Simulation summary

orthorhombic BaNi2P4 by PBEsol → ΔE_f -0.75 eV atom⁻¹
CsN2P in Fd-3m by MN12-SX → computed minimum vertical band gap 4.616 eV